{"formula": "the reaction CC(O)O* → CO2* + C* on Rh(100)", "xc": "harmonic transition-state theory on r²SCAN+rVV10//rev-vdW-DF2", "remark": "the same calculation in rev-vdW-DF2 missed its lab check on barriers", "lg(k_fwd/s⁻¹) at 200 °C": 10.0, "lg(k_fwd/s⁻¹) at 300 °C": 10.7, "lg(k_fwd/s⁻¹) at 400 °C": 11.1, "log10(k_rev/s⁻¹) at 300 °C, per site at unit coverages": 0.3}
{"formula": "dissociation of adsorbed CH3CHCHC into adsorbed CH2CHCHC and H on Ni/Si-terminated NiSi(010) (b < a < c setting)", "xc": "harmonic transition-state theory on rev-vdW-DF2", "remark": "this method missed its lab check on barriers", "lg(k_fwd/s⁻¹) at 200 °C": 3.0, "lg(k_fwd/s⁻¹) at 300 °C": 4.8, "lg(k_fwd/s⁻¹) at 400 °C": 6.0, "log10(k_rev/s⁻¹) at 300 °C, per site at unit coverages": 4.4}
{"formula": "reaction H2O2* → 2 OH* on Mo(110) precovered with 1.7 PhEt per nm²", "case": "1.75 nm² cell, PhEt: ethylbenzene", "xc": "rev-vdW-DF2", "remark": "this method missed its lab check on clean surfaces' barriers; the search may have missed a lower arrangement of the layer; no saddle, as the path falls straight to the products; a reactant or product has no intact minimum", "energy at the proposed path's maximum minus that of the non-interacting adsorbed products [eV]": 5.14, "Ea,app along the proposed path (gas-phase reactant as reference) [eV]": -0.76}
{"formula": "zinc-blende GaAs", "sg": "F-43m", "case": "Ga on As's site next to Ga on As's site, charge 0, spin 1, about Cs symmetry, nucleus: As with 4 Ga at 2.45 to 2.48 Å, 3.92 Å from the atom with the most spin, mean of 2 alike", "xc": "DD-PBE0 on HSE06 geometries", "remark": "the ground state is unsure; the isotropic part lacks core polarization", "A_iso(⁷⁵As) [MHz]": 16.9, "⁷⁵As anisotropic HFCC (A∥ − A_iso)/2 [MHz]": 6.91}
{"formula": "the gas-phase protolysis Nb(CH3O)3F2 + CH3OH → Nb(CH3O)4F + HF", "xc": "collision-limit rate theory on PBE0-D3(BJ)//ωB97X-D3(BJ)", "remark": "the same calculation in ωB97M-V missed its lab check on rates; no saddle was found, and the real rate may be far lower; a second search found a slower path, over a saddle", "upper bound on log10(k∞/cm³ molecule⁻¹ s⁻¹) at 100 °C": -13.9, "upper bound on log10(k∞/cm³ molecule⁻¹ s⁻¹) at 200 °C": -13.1, "upper bound on log10(k∞/cm³ molecule⁻¹ s⁻¹) at 300 °C": -12.6, "upper bound on log10(k∞/cm³ molecule⁻¹ s⁻¹) at 400 °C": -12.2}
{"formula": "amorphous In-Ga-Zn-O (In:Ga:Zn = 2:1:3)", "case": "O atom (bonded to 3 In and 1 Zn; 3.14 Å from the defect) at an O vacancy (charge 0; the missing O was bonded to 3 In; nearest metals In at 1.9 Å, In at 2.0 Å, In at 2.6 Å, Ga at 2.7 Å and Ga at 3.2 Å)", "xc": "r2SCAN", "remark": "such values missed their lab check; a learned potential made the glass", "¹⁷O NMR quadrupolar coupling parameter C_Q [MHz]": 2.13, "quadrupolar asymmetry parameter ηQ": 0.32}
{"formula": "amorphous In-Zn mixed oxide with a molar In-to-Zn ratio of 2:1", "case": "Zn atom (bonded to 4 O at 1.94 to 2.01 Å), defect-free, quenched sample 6", "xc": "LAK on r²SCAN geometries", "remark": "such values missed their lab check; a learned potential made the glass", "⁶⁷Zn quadrupole coupling C_Q (eQV_zz/h) [MHz]": -8.5}
{"formula": "monoclinic gallium(III) oxide", "case": "fluorine dopant on an oxygen site next to a beryllium dopant on a gallium site, charge +1, spin 1/2, on the Ga site with 4 O at a mean 1.84 Å and the O site with 3 Ga at a mean 1.91 Å, about C1 symmetry, nucleus: Ga with 4 O at 1.82 to 1.87 Å, 3.38 Å from the atom with the most spin", "xc": "HSE06", "remark": "the isotropic part lacks core polarization", "A_iso(⁶⁹Ga) [MHz]": -24.3, "Ga-69 dipolar hyperfine constant A_dip (A∥ = A_iso + 2A_dip) [MHz]": 0.43}